Computed values

Compound & Space group & Case & Functional & Remark & Result \\
\hline
CsSbN2 & Fd-3m & at 2 GPa & evGW0@r²SCAN & - & computed minimum direct band gap 2.057 eV \\
SrLaVO4 & #63 & - & OFR2 & - & magnetic moment 0.29 μ_B/atom \\
Ba3Sc2O7 & I4/mmm & - & SCAN+rVV10 & doubtful: the average over energy may be far from the value at the Fermi level itself, and can even change the other way & density of states N(E) averaged over approximately EF ± 0.4 eV 0.940 states/eV per atom \\
PbZn3S3Te & R3m & - & DFT-HSE06 & doubtful: it includes the strain energy of another functional's geometry & heat of formation -0.66 eV/atom \\